Computed values

When the Si-N cleavage reaction in the SiN_x wet etch by aqueous H$_{3}$PO$_{4}$ (model cluster SiF$_{3}$-N(SiH$_{3}$)$_{2}$) (6 additional explicit water molecules, 1 M etchant, associative mechanism) is calculated with PBE0-D3(BJ)/SMD//B3LYP-D4 (remark: this method missed its lab check), the free energy of the product complex with respect to the isolated reactants at 25 °C is -8.0 kJ/mol.

We ran r2SCAN on r2SCAN+rVV10 geometries on a free-standing (111) film of 6 cation layers cut from polar orthorhombic (Pca21) Hf0.5Zr0.5O2 (polar axis c, Hf and Zr in alternate planes, 1×2 cell, with 2 × (OH⁻ added on the positive face and H⁺ added on the negative face), doped with 1 Si for Hf per 91 Å² cell, dopants in the middle layers) (remark: not checked against measurements; sensitive to the arrangement of H; its sign can depend on which middle layer the dopants took) and found that its doping-induced shift of the vacuum level at the positive polar face relative to that at the negative polar face is 0.00 eV.

When an F atom (bonded to Si, and to Hf of the surface; one of 2 alike) of intact adsorbed SiF4 on fluorinated monoclinic HfO2(001), with 7.6 bridging F per nm² (coverage 0.95 per nm²) is calculated with r2SCAN+rVV10 (remark: one of several forms of this termination; the surface is metastable, as it has a lower form; at best metastable, as a reacted form is lower), the length of the F–Si bond is 1.83 Å, the F(adsorbate)-Hf(surface) bond distance is 2.23 Å and the z coordinate relative to the highest non-hydrogen atom of the slab without adsorbate is 1.2 Å.

We ran optB88-vdW//rev-vdW-DF2 on the reaction Cu(hfac)(vtms)(g) + 2 Al(CH3CH(CH2)CH3)3(g) → CuAl2(s) + vtms(g) + 3/5 CF2CCHCCF(g) + 11/10 CH3CH(CH3)CH3(g) + 49/10 CH3C(CH2)CH3(g) + 2 CO(g) + 21/5 HF(g) (hfac: hexafluoroacetylacetonate, vtms: vinyltrimethylsilane, SiC5H12) (remark: this method missed its lab check, putting depositions too far uphill) and found that its electronic energy of reaction is 5.73 eV, its ΔG$_{rxn}$ (200 °C, each gas at 1 bar) is -3.21 eV, its ΔG$_{rxn}$ (300 °C, each gas at 1 bar) is -4.92 eV and its ΔG$_{rxn}$ (400 °C, each gas at 1 bar) is -6.63 eV.

We ran HSE06 hybrid DFT on a Te dopant on an As site in ordered In$_{0.25}$Al$_{0.75}$As (P-43m) (alloy with an ordered atomic arrangement) (remark: this method missed its lab check) and found that its highest thermodynamically stable charge state is 1 e and its lowest charge state that is stable is 0.00 e.

We ran r2SCAN+rVV10 on Au_3 on W(110)-(2×1)-O (0.5 ML, threefold hollow sites) (energetically preferred flat adsorption geometry) and found that its minimum Au–Au distance within the cluster is 2.77 Å, its closest contact with a surface W atom is 2.72 Å, its net Bader charge of the cluster is -0.96 e, its Hirshfeld net spin population N↑ − N↓ of the cluster is 0.0 μ_B and its E$_{adh}$, frozen free-cluster reference (positive = bound) is 7.46 eV.

We ran r2SCAN meta-GGA on a Zn atom (bonded to 4 O; 2.57 Å from the defect) (the higher in coupling of 2 such) at interstitial H (charge +1; as a hydroxyl; nearest metals Zn at 2.3 Å, Zn at 2.3 Å, Zn at 2.5 Å, Zn at 2.6 Å and Zn at 2.6 Å) in amorphous Ga-Zn oxide (Ga:Zn = 1:5) (remark: such values missed their lab check; a learned potential made the glass) and found that its nuclear quadrupole coupling constant C_Q of ⁶⁷Zn is 31.7 MHz and its asymmetry parameter η of the electric field gradient tensor is 0.24.

We ran r2SCAN on r2SCAN+rVV10 geometries on an F atom (in ClF; bonded to Cl) of reacted ClF3 (split into ClF2 (on O and Zn) and F (on Zn)) on fluorinated wurtzite ZnO(10-10), with 11.9 F per nm² (coverage 0.75 per nm²) (remark: the surface is metastable, as it has a lower form; other products may be lower) and found that its ground-state q$_{Bader}$(F) is -0.41 e.

We ran PBEsol ΔSCF on r2SCAN+rVV10 geometries on a Cl atom (bonded to 3 La of the surface; accepting an H bond from O) of reacted SiHCl3 (split into Cl2HSi (on O) and Cl (on La)) on hexagonal La$_{2}$O$_{3}$(0001) hydroxylated to 10.0 OH groups/nm² (areal coverage of 0.83 per square nanometer) (remark: not checked against measurements; one of several forms of this termination; the surface is metastable, as it has a lower form; other products may be lower; a little less sure, as it converged slowly) and found that its Cl 2p3/2 BE shift (reference: Cl attached to Si in SiHCl$_{3}$ vapor) is -4.87 eV.

We ran harmonic transition-state theory on RPBE//rev-vdW-DF2 on the reaction Ir(CH2CHCH2)3* → Ir(CH2CHCH2)2(CH2CCH2)* + H* on Ir(111) precovered with 5.6 NH per nm² (1.61 nm² cell) (remark: the layer has a lower arrangement that the search missed; the search may have missed a lower arrangement of the layer; any barrier to entering the layer is left out; may be too fast, as any rise to the separated fragments isn't counted) and found that its log₁₀ of the reaction probability per gas-surface collision at 300 °C, without blocking by the layer is -20.0.

We ran DD-r2SCAN on vanadium (V, which isn't a vacancy) on Ga's site in zinc-blende GaP (F-43m) (net spin 2 μB at charge 0 and 3 μB at charge -1) (remark: such values missed their lab check) and found that its full width at half maximum of the emission band at 0 K for electron capture at charge 0 is 0.15 eV and its free-to-bound emission linewidth at 0 K (hole capture in charge state -1) is 0.16 eV.

We ran ωB97M-V//ωB97X-D3(BJ) on the gas-phase dissociation Y(NH2)(NEtMe)2⁻ → Y(NEtMe)2⁻ + NH2 (remark: not checked against measurements) and found that its 0 K dissociation energy is 3.75 eV.

We ran rev-vdW-DF2 on subsurface Cl_i in Cu(100) (most stable subsurface site at depths of 2.15 to 4.3 Å, 1.7 Cl per nm²) (remark: metastable, as a structure with a displaced host atom lies over 1 eV lower) and found that its height h of Cl above the top atoms of the bare surface is -3.87 Å, its nearest-neighbor Cl–Cu distance is 2.11 Å and its Bader effective charge of Cl is -0.59 e.

When a B dopant on an In site in IGZO (ZnInGaO$_{4}$) (R3m) (q=+3, 1 unpaired electron, B off its site, ordered cell) is calculated with DFT (PBEsol), the d(B–O) for the 5th closest O atom among the neighbours of B and of its initial site is 2.47 Å, the stretching constant k(B–O) for the 5th nearest O among atoms neighboring B or its starting site is 2.8 eV/Å², the d(B–O) for the 6th closest O atom among the neighbours of B and of its initial site is 3.01 Å and the stretching constant k(B–O) for the 6th nearest O among atoms neighboring B or its starting site is 0.1 eV/Å².

We ran binary-encounter-Bethe (BEB) theory on Hartree-Fock orbitals with an ωB97M-V threshold on gaseous Sr(OH)2 (name: dihydroxostrontium) (remark: this method missed its lab check) and found that its maximum total electron ionization cross section σ$_{max}$ is 7.81 Å².

We ran LAK on r2SCAN geometries on an O atom (bonded to 2 In and 1 Ga; 3.73 Å from the defect) at interstitial H (charge +1; as a hydroxyl; nearest metals Ga at 2.4 Å, Ga at 2.5 Å, Ga at 2.5 Å, Ga at 2.6 Å and In at 3.2 Å) in In-Ga-O in the amorphous phase (In:Ga at. ratio 1:1) (remark: such values missed their lab check; a learned potential made the glass) and found that its C_Q(¹⁷O) is 5.02 MHz.

We ran rev-vdW-DF2//r2SCAN+rVV10 on the reaction Zn* + 2 Cl* + 2 PEt3(g) → Zn vacancy + ZnCl2(PEt3)2(g) at a top Zn atom (originally bonded to 4 Cl) on δ-ZnCl2(100) (1.82 nm² cell) (remark: not checked against measurements) and found that its overall reaction energy per atom removed is 0.10 eV.

When the surface reaction Hf(NH$_{3}$)Cl$_{3}$_ads → Hf(NH$_{2}$)Cl$_{3}$_ads + H_ads on HfN(100), Hf/N termination is calculated with harmonic transition-state theory on RPBE//rev-vdW-DF2 (remark: the barrier may be too low, as DFT didn't follow the whole path), the log10 of the forward rate coefficient in s⁻¹ at 200 °C is 10.4, the log10 of the forward rate coefficient in s⁻¹ at 300 °C is 10.7, the log10 of the forward rate coefficient in s⁻¹ at 400 °C is 10.9 and the log10 of the reverse rate constant in s⁻¹ at 300 °C, per site at unit coverages is -2.7.

We ran HSE06 hybrid DFT on monoclinic HfO$_{2}$ (P21/c) with Sr on 3.12% of its metal sites, 1.56% of its O sites vacant as charge compensation and an extra 3.12% vacant without it (stress-free, Hf$_{31}$SrO$_{61}$ SQS supercell, one configuration) (remark: not checked against measurements) and found that its shortest cell edge in the pseudocubic setting is 5.129 Å, its pseudocubic lattice parameter b$_{pc}$, with a$_{pc}$ ≤ b$_{pc}$ ≤ c$_{pc}$ is 5.183 Å and its largest of the three pseudocubic cell lengths is 5.299 Å.

We ran r2SCAN+rVV10 on fluorinated anatase TiO2(101), with 5.2 terminal F and 5.2 bridging F per nm², after adsorbing 0.9 HF per nm² (1.16 nm² slab cell) and found that its no. of broken back bonds (whole cell) is 0.

We ran DD-PBE0 on HSE06 geometries on S on N's site next to a vacancy of Al in wurtzite AlN (P63mc) (charge +1, spin 3/2, about Cs symmetry, nucleus: Al with 4 N at 1.88 to 1.89 Å, 1.88 Å from the atom with the most spin, mean of 2 alike, the lower in isotropic coupling's size of 2 such) (remark: the ground state is unsure; the isotropic part lacks core polarization) and found that its a$_{iso}$(²⁷Al) is -9.33 MHz and its ²⁷Al anisotropic hyperfine constant b (A∥ = a + 2b) is 0.31 MHz.

We ran RPBE on r2SCAN geometries on Cd migration by the vacancy mechanism in NbC (Fm-3m) (on Nb's site, paired with a vacancy of Nb) (remark: not checked against measurements; the ideal crystal is unstable in this method; an upper bound; activation energies built on it missed their lab check) and found that its 3D migration barrier is 3.13 eV and its maximum saddle-point energy of the dopant-moving jumps, with the lowest dopant–vacancy pair as zero is 1.05 eV.

We ran PW6B95-D3(BJ)//ωB97X-D3(BJ) on the homogeneous gas-phase protolytic reaction between TiH$_{3}$Br and H$_{2}$ producing TiH$_{4}$ and HBr (remark: the same calculation in ωB97M-V missed its lab check on transition metals' reaction enthalpies) and found that its Δ$_{r}$H(298 K) is 203.9 kJ/mol.

We ran r2SCAN meta-GGA on an O atom (neighbours Ga at 1.81 Å (which has 4 O), In at 2.07 Å (4 O), In at 2.42 Å (6 O); 2.03 Å from the defect) at an O vacancy (charge +2; the missing O was bonded to 1 In and 2 Ga; nearest metals Ga at 2.0 Å, In at 2.4 Å, Ga at 3.0 Å, Ga at 3.1 Å and Ga at 3.2 Å) in In-Ga-Zn oxide (amorphous, 1:2:1 metal atomic ratio) (remark: such values missed their lab check; a learned potential made the glass) and found that its C_Q(¹⁷O) is 6.16 MHz and its asymmetry parameter η of the electric field gradient tensor is 0.38.

We ran HSE06 hybrid DFT on a Ba dopant on a Zn site in ordered Mg$_{0.25}$Zn$_{0.75}$Se (P-43m) (ordered alloy, chemical potentials referenced to the elemental phases) (remark: not checked against measurements) and found that its defect formation energy with E$_{F}$ halfway between the VBM and CBM is -0.83 eV, its most stable charge state with the Fermi level at midgap is 0.00 e, its energy of formation for net charge +1 with the electron chemical potential at the VBM is -0.87 eV and its energy of formation for net charge 0 with the electron chemical potential at the VBM is -0.83 eV.

We ran RPBE//rev-vdW-DF2 on the reaction Rh(MeCp)(chd)(g) + 6 NH3(g) → Rh(s) + C6H6(g) + 6 HCN(g) + 21/2 H2(g) (chd: 1,3-cyclohexadiene) (remark: this method missed its lab check, putting depositions too far uphill) and found that its electronic energy of reaction is 11.61 eV, its ΔG$_{rxn}$ (200 °C, each gas at 1 bar) is 2.46 eV, its ΔG$_{rxn}$ (300 °C, each gas at 1 bar) is 1.05 eV and its ΔG$_{rxn}$ (400 °C, each gas at 1 bar) is -0.38 eV.

We ran HSE06 ΔSCF on r2SCAN+rVV10 geometries on a C atom (bonded to 3 H and C; one of 2 alike) of intact adsorbed acetylacetone (enol) on dehydrated amorphous SiO$_{2}$ with strained, exposed Si sites and 1.4 free OH/nm² (areal coverage of 0.69 per square nanometer) (remark: not checked against measurements; one small patch, and a learned potential made the glass; the surface is metastable, as it has a lower form; at best metastable, as a reacted form is lower) and found that its core-level C 1s binding-energy shift relative to C bonded to 3 H and C in gaseous Hacac, a mean over 2 such atoms is 0.28 eV.

We ran r2SCAN meta-GGA on a complex of an interstitial H atom and an interstitial O atom in 4H-carborundum (total magnetic moment 1 μB for q = 0 and 0 μB for q = -1, metastable configuration at q = 0) (remark: one charge is never the lowest (negative U); from an extrapolated curve; such barriers missed their lab check, and real ones can be far lower) and found that its electron capture barrier from Marcus theory (initial charge state 0) is 1.67 eV, its classical barrier to hole trapping by the defect in charge state -1, from configuration-coordinate curves is 0.00 eV and its Marcus barrier for hole capture in charge state -1 is 0.00 eV.

We ran PBEsol on r2SCAN+rVV10 geometries on a polar Pca2_1 Hf$_{0.5}$Zr$_{0.5}$O$_{2}$(001) slab between the (110) faces of two molybdenum electrodes shorted together (8 cation planes thick, ordered alloy, bcc Mo strained to fit the film, abrupt single-domain model, polarization counted from cubic fluorite, with 1/2 O added and 1/2 H added for each outermost cation at its top interface, polarized away from the top interface) (remark: not checked against measurements) and found that its electric field in the film perpendicular to the interfaces (positive in the polarisation direction) is -1.2 MV/cm.

We ran HSE06 on r2SCAN geometries on an O atom (bonded to 3 In and 1 Zn; 2.66 Å from the defect) at an O vacancy (charge +2; the missing O was bonded to 3 In; nearest metals In at 2.2 Å, In at 2.4 Å, In at 2.7 Å, Zn at 2.9 Å and In at 3.4 Å) in In-Zn-O in the amorphous phase (In:Zn at. ratio 5:1) (remark: such values missed their lab check; a learned potential made the glass) and found that its C_Q(¹⁷O) is -0.80 MHz.

When solid Co(C6H12N3OS)3 (C6H12N3OS has SMILES CN(C)C(=O)N=C([S-])N(C)C) (molecular crystal, space group P21/c, 4 formula units per primitive cell) is calculated with rev-vdW-DF2, the average cobalt–oxygen bond length is 1.939 Å, the average cobalt–sulfur bond length is 2.197 Å, the shortest intermolecular carbon–hydrogen contact distance is 2.63 Å, the shortest intermolecular sulfur–hydrogen contact distance is 2.75 Å and the shortest intermolecular nitrogen–hydrogen contact distance is 2.54 Å.

When an O atom (bonded to 1 In and 2 Ga; 3.38 Å from the defect) at an O vacancy (charge +2; the missing O was bonded to 2 Ga; nearest metals Ga at 1.6 Å, Ga at 2.7 Å, Zn at 2.8 Å, Ga at 3.1 Å and In at 3.5 Å) in In-Ga-Zn oxide (amorphous, 1:3:2 metal atomic ratio) is calculated with r2SCAN meta-GGA (remark: such values missed their lab check; a learned potential made the glass; includes a lasting rearrangement of the glass), the C_Q(¹⁷O) is 5.51 MHz and the asymmetry parameter η of the electric field gradient tensor is 0.55.